## nickel monosilicide [Pnma], Os impurity, chemical potentials bounded by the elemental phases or spontaneous vacancy formation, competing compounds not considered
PBEsol on r²SCAN geometries results
remark: the same calculation in r2SCAN missed its lab check
activation energy for Ni-vacancy-mediated diffusion at equilibrium under Ni-rich conditions, referenced to the most stable site: 5.02 eV
equilibrium activation energy for diffusion by the Ni vacancy mechanism, relative to its most stable site (Si-rich limit): 3.84 eV

## dissociation of adsorbed AlH(CH3)2 into adsorbed AlH(CH3) and CH3 on Al-terminated Al3Ta(110) with 7.2 preadsorbed Br atoms per nm², slab cell with a surface area of 1.4 nm²
harmonic transition-state theory on optB88-vdW//rev-vdW-DF2 results
remark: the same calculation in rev-vdW-DF2 missed its lab check on clean surfaces' barriers; the layer has a lower arrangement that the search missed; the surface itself rearranges; counts from the reactant's rearranged layer; the top may be too high, as its layer is in a higher form than the reactant's; may include a further rebuilding of the surface; any barrier to entering the layer is left out
log10(s_r) at 300 °C, with s_r the reactive sticking coefficient without blocking by the layer: -2.7

## amorphous Ga2O3, Ga atom (bonded to 4 O; 2.81 Å from the defect) at interstitial H (charge +1; as a hydroxyl; nearest metals Ga at 2.4 Å, Ga at 2.4 Å, Ga at 2.8 Å, Ga at 3.0 Å and Ga at 3.3 Å)
r²SCAN results
remark: not checked against measurements; a learned potential made the glass; without the cell's charged background, about 0.2 eV higher per unit of positive charge; with the core hole its sign may differ
Ga 1s binding energy shift in the initial-state approximation, relative to the Ga mean in the pristine film: 0.15 eV
change in the atom's initial-state Ga 1s binding energy on introducing the defect: 0.02 eV

## NbC [Fm-3m], Ga on C's site, rich limits set by the pure elements or spontaneous vacancies, ignoring other compounds
optB86b-vdW on r²SCAN geometries results
remark: not checked against measurements
defect formation energy of dissolved Ga, Nb-rich chemical potentials, bulk Ga reference: 3.45 eV
defect formation energy of dissolved Ga, C-rich chemical potentials, bulk Ga reference: 3.58 eV

## unmodified rhodium (111), ordered monolayer of the alkyne C20H38 (R-C≡CH → RCC* + ½ H2, R = octadecyl), 2-molecule cell, 4.6 molecules/nm²
r²SCAN+rVV10 on rev-vdW-DF2 geometries results
remark: not checked against measurements
per-molecule reaction energy ΔE_r (from the uncoated surface and gaseous reactant, ΔE_r < 0 favorable): -3.73 eV
work function Φ of the uncoated substrate: 5.25 eV

## 2H-aluminum nitride, Zr-Ge pair (Zr_{Al}–Ge_{Al}), charge 0, atom: Ge with 3 N at 1.96 to 1.98 Å, part of the defect
HSE06 ΔSCF on r²SCAN geometries results
remark: such values missed their lab check
ΔE_B(Ge 2p) relative to Ge_Al (q = +1): -1.77 eV

## gas-phase reaction RuCp2 + Si(NH2)(OSiH3)3 → Ru(NH2)Cp + Si(OSiH3)3(cyclo[CHCHCHCHCH]), second reactant: a molecular model of an amino group on oxide; surface modeled: silicon oxynitride
transition-state theory with Eckart tunneling on PBE0-D3(BJ)//ωB97X-D3(BJ) results
remark: not checked against measurements; another of the model's groups binds in the highest saddle, which may lie too low
decadic logarithm of the reaction rate constant in cm³ per molecule per second at 100 °C in the high-pressure limit: -54.6
decadic logarithm of the reaction rate constant in cm³ per molecule per second at 200 °C in the high-pressure limit: -45.5
decadic logarithm of the reaction rate constant in cm³ per molecule per second at 300 °C in the high-pressure limit: -40.5
decadic logarithm of the reaction rate constant in cm³ per molecule per second at 400 °C in the high-pressure limit: -37.1

## gaseous SiF4, name: silicon tetrafluoride
binary-encounter-Bethe (BEB) theory on G0W0 levels//ωB97X-D3(BJ) results
remark: this method missed its lab check
peak total electron-impact ionisation cross-section: 6.49 Å²

## non-crystalline Ga-Zn oxide of metal composition Ga:Zn = 5:1, Ga atom (neighbours O at 1.84, 1.84 and 1.86 Å; nearest metal Ga at 2.70 Å; 1.93 Å from the defect) with the most spin in its sphere at an O vacancy holding one H (charge 0; as H on metal; the missing O was bonded to 3 Ga and 1 Zn; nearest metals Ga at 1.6 Å, Ga at 1.9 Å, Ga at 2.0 Å, Zn at 2.6 Å and Ga at 3.5 Å)
HSE06 on r²SCAN geometries results
remark: a learned potential made the glass; this form is never the stable one in HSE06
l = 0 component of the spin population in the atom's PAW augmentation sphere: 0.107 electrons
p contribution to the atom's net spin in its projector augmented-wave (PAW) sphere: 0.117 electrons
d contribution to the atomic spin moment inside the PAW sphere: 0.016 electrons

## GaN(0001), with three F for every four top Ga atoms, etch step *GaF2 + *N + HF(g) + H2O(g) → *GaF2-F + *N-H + H2O(g), where F is shared with Ga (HF splitting its H-F bond over GaF2 and N, with H2O as the proton's relay), 1.05 nm² cell
HSE06-D3(BJ)//r²SCAN+rVV10 results
remark: not checked against measurements; other bonds change too; the polar slab has an unscreened field
energy of reaction between the separated reactants and the separated products: -0.64 eV

## Zr(NMe2)4 adsorbed on bare In0.5Ga0.5As(110), undissociated, 0.51 molecules/nm²
RPBE-D3//r²SCAN+rVV10 results
remark: the same calculation in r2SCAN+rVV10 missed its lab check; the alloy is an ordered stand-in
electronic adsorption energy ΔE_ads, exothermic negative: -1.53 eV

## hydroxylated α-Al2O3(0001), with 5.1 terminal OH and 5.1 bridging OH per nm², reaction O-H* + InMe3 → O-InMe2* + CH4 (first ligand exchange), 1.37 nm² cell
HSE06-D3(BJ)//r²SCAN+rVV10 results
slab ε_LUMO referenced to the vacuum level (after the step, any evolved gas removed): -1.38 eV

## polar Pca2₁ phase of Hf0.5Zr0.5O2 with 3.12 cat.% Ge and 3.12 cat.% Ce, cell and ions relaxed to zero stress, single Hf15Zr15GeCeO64 SQS cell
PBEsol results
remark: not checked against measurements
one third of the trace of the optical dielectric tensor: 5.40

## the reaction TiCpCl3* → TiCl3* + (Cp)* on Al-terminated γ-TiAl(110) precovered with 6.6 H per nm², 1.37 nm² cell
rev-vdW-DF2 results
remark: this method missed its lab check on clean surfaces' barriers; counts from the reactant's rearranged layer; the top may be too high, as its layer is in a higher form than the reactant's; DFT didn't follow the whole path
apparent activation barrier, referenced to the gas-phase reactant: -0.78 eV

## heavily Ti-doped 4H-SiC (P6_3mc) with 2.78% substitution on the Si sublattice (1.3×10²¹ cm⁻³), ordered array of neutral impurities on quasi-cubic (k) sites, 4 nearest-neighbor C, pure host's r2SCAN lattice, local symmetry 3m, spin-orbit coupling neglected
r²SCAN results
remark: not checked against measurements; another form is close in energy, and other methods may prefer it
centroid of the Ti d resonance in the conduction band with respect to the VBM: 3.12 eV
E_min − E_VBM for the Ti d level in the conduction band: 2.52 eV
upper edge of the Ti d level in the conduction band relative to the VBM: 5.08 eV
filling fraction of the Ti d band within the conduction band: 0.0 %
Ti site-projected character of the CB-resonant Ti d state: 57 %

## a-GeS2, reaction S-S + CH3OH → S-OCH3 + H-S of one molecule with one S-S bond, at one 2.06 Å bond picked as typical, with the attacked S bonded to 1 S and 1 Ge, and the leaving S to 2 S at an angle of 107° to the bond
r²SCAN+rVV10 results
remark: not checked against measurements; a learned potential made the glass
relative energy ΔE of the reactant complex (free gas + empty glass = 0): -0.55 eV

## Al(CH3)2Cl adsorbed on Al/Sc-terminated Al3Sc(111) precovered with 7.7 Br per nm², 1.16 nm² cell
rev-vdW-DF2 results
Bader charge on the adsorbate (net): -0.01 e
adsorbate-induced work function change: 0.32 eV
largest harmonic frequency of the adsorbed species: 3013 cm^-1

## a-Al3O3N, reaction Al-O + H2 → Al-H + H-O of one molecule with one Al-O bond, at one 1.78 Å bond picked for a low product, with the attacked Al bonded to 4 O and 1 N, and the leaving O to 3 Al at angles of 131° and 134° to the bond
r²SCAN+rVV10 results
remark: this method missed its lab check on reaction energies; a learned potential made the glass; other bonds change too; the search is unsure in glasses with a metal; the attacked bond doesn't fully break
free energy change of the reaction at 25 °C with every gaseous species at 1 bar: 0.84 eV
free energy change of the reaction at 400 °C with every gaseous species at 1 bar: 1.35 eV
free energy change of the reaction at 900 °C with every gaseous species at 1 bar: 2.04 eV

## hafnium orthosilicate [I4_1/amd], Ti-P pair (Ti_{Hf}–P_{Si}), charge -2, spin 1/2, about C1 symmetry, nucleus: Si with 4 O at 1.62 to 1.63 Å, 3.46 Å from the atom with the most spin
PBEsol on HSE06 geometries results
remark: the isotropic part lacks core polarization
²⁹Si isotropic hf coupling (A_xx + A_yy + A_zz)/3: -9.82 MHz
b(²⁹Si) (A∥ = a + 2b): -0.70 MHz

## GaF3(01-12) at its fivefold site, reaction Ga(CO)2* + 3 F* → Ga vacancy + GaF3(CO)2(g) at a top Ga atom (originally bonded to 5 F), 2.01 nm² cell
r²SCAN+rVV10 results
remark: not checked against measurements; a state may be metastable
E_des of the etch product: 3.17 eV

## ZnEt2 adsorbed on β-Si3N4(0001) with 6.0 Si-H and 6.0 NH per nm², undissociated, 0.67 molecules/nm²
r²SCAN+rVV10 results
Bader charge on the adsorbate (net, positive for electron loss): -0.02 e
VL shift upon adsorption: 0.08 eV

## Mo(110) (clean), band of the umbrella of CH3 bonded to Si (one mode per cell) at the reacting site after the step SiHMe3 → SiMe3* + H*, 1.1 nm² per periodic cell
rev-vdW-DF2 results
remark: such values missed their lab check in r2SCAN+rVV10; the product may have lower forms
harmonic frequency ω: 1212 cm^-1

## InP [F-43m], Si on P's site at the In core of the perfect 60° dislocation, Burgers vector 1/2⟨110⟩, line along ⟨110⟩, glide plane (111), core structure: glide set, with a 5/7 ring and a single period, one defect per 16.7 Å of line
r²SCAN results
remark: this method missed its lab check in Si; includes the potential of a charged line, which depends on the cell
binding energy to the dislocation in charge state -1 (positive = attractive): 0.70 eV

## amorphous Ta2O5 with a surface OH density of 4.7 nm⁻², surface O atom (bonded to H and Ta, and to Al of the adsorbate; 2.2 Å below the adsorbate-free surface's top heavy atom) beside the adsorbed product of the step O-AlEt2* + H2O → O-AlEt(OH)* + C2H6 (earlier: AlEt3 monomer binds at O-H and loses Et as C2H6), adsorbed at an areal density of 0.79/nm²
r²SCAN ΔSCF on r²SCAN+rVV10 geometries results
remark: its lab check passed, but had no case like this; one small patch, and a learned potential made the glass; the surface is metastable, as it has a lower form; the product may have lower forms
E_B(O 1s) (adsorbate-free surface E_vac = 0, calibrated to one experimental line): 536.64 eV
O 1s binding energy shift relative to the substrate peak: 1.41 eV
ΔBE_initial(O 1s) vs. substrate peak: 0.06 eV
O 1s core-level shift from the substrate line (final-state part only): 1.35 eV

## monoclinic HfO2 [P21/c], Ca on Hf's site next to Nb on Hf's site, charge 0, spin 1/2, about C1 symmetry, nucleus: O with 3 Hf at 2.04 to 2.16 Å, 2.61 Å from the atom with the most spin
r²SCAN on HSE06 geometries results
remark: this charge is never the stable one
¹⁷O quadrupole coupling constant: -1.97 MHz
Voronoi atomic spin population ρ: 0.118 electrons

## phosphorus interstitial in amorphous Ni60Nb40, seeded in the largest open-volume sites and relaxed, site-averaged
PBEsol on r²SCAN geometries results
remark: the same calculation in r2SCAN missed its lab check; a learned potential made the glass; single hops understate the barrier to diffusion
activation energy of the lowest-barrier elementary jump: 1.11 eV

## amorphous InGaZnO4 of low density (4.75 g/cm³), O atom (neighbours Ga at 1.83 Å (which has 4 O), Zn at 1.88 Å (4 O), In at 2.26 Å (5 O); 3.76 Å from the defect) at an O vacancy holding two H (charge 0; as two H on metals; the missing O was bonded to 1 In and 3 Zn; nearest metals Zn at 1.8 Å, In at 1.9 Å, Zn at 2.0 Å, Zn at 3.2 Å and Zn at 3.2 Å)
LAK on r²SCAN geometries results
remark: such values missed their lab check; a learned potential made the glass; includes a lasting rearrangement of the glass
¹⁷O NMR quadrupolar coupling parameter C_Q: 4.20 MHz
EFG asymmetry parameter η: 0.52

## amorphous In-Ga-Zn-O (In:Ga:Zn = 3:1:1), O atom (bonded to 3 In and 1 Ga; 3.56 Å from the defect) at an O vacancy (charge 0; the missing O was bonded to 4 In; nearest metals In at 1.8 Å, In at 2.1 Å, In at 2.4 Å, In at 2.6 Å and In at 3.8 Å)
r²SCAN results
remark: not checked against measurements; a learned potential made the glass; with the core hole its sign may differ
O 1s binding energy shift in the initial-state approximation, relative to the O mean in the pristine film: 0.26 eV
change in the atom's initial-state O 1s binding energy on introducing the defect: 0.01 eV

## clean (11-20) surface of the 4H polytype of SiC, surface Si atom (bonded to 3 C, and to C of the adsorbate; 0.1 Å above the adsorbate-free surface's top heavy atom) beside reacted SiMe3(NMe2) (split into C4H12NSi (on C and Si) and CH3 (on Si)), adsorbed at an areal density of 0.93/nm²
PBEsol ΔSCF on r²SCAN+rVV10 geometries results
remark: its lab check passed, but had no case like this; other products may be lower
E_B(Si 2p3/2) (adsorbate-free surface E_vac = 0, calibrated to one experimental line): 105.42 eV
Si 2p3/2 binding energy shift relative to the substrate peak: -0.14 eV

## vacancy-compensated Lu-doped Pca2₁ Hf0.5Zr0.5O2, Lu on 6.25% of cation sites and vacancies on 1.56% of O sites, -2% biaxial strain relative to the polar phase's (001) plane, lowest-energy orientation for this phase, one Hf15Zr15Lu2O63 SQS cell
r²SCAN+rVV10 results
volume per cation: 33.64 Å^3
average in-plane normal stress, (σ_1 + σ_2)/2, tension positive: -1.2 GPa

## HZO [Pc], La atom occupying a Hf lattice site (La_{Hf}), N↑ − N↓ equivalent to 1 μB at q = 0 and 0 μB at q = -1
DD-r²SCAN results
remark: the same atoms are lower as another defect; such barriers missed their lab check, and real ones can be far lower
classical electron capture barrier at charge 0 from the configuration coordinate diagram: 1.98 eV

## gas-phase dissociative electron attachment e⁻ + V(O)Et3 → VEt3⁻ (rearranged) + O
ωB97M-V//ωB97X-D3(BJ) results
remark: not checked against measurements
0 K thermochemical threshold energy: 5.35 eV